Compound	Theory	Remark	φ_Bn [eV]	φ_Bp [eV]
P4/mmm MnIr(112) on Pnma YAlO3(001)	r2SCAN+rVV10 with HSE06 band edges	this method failed a lab check: a barrier's change between two metals on one substrate	4.08	3.28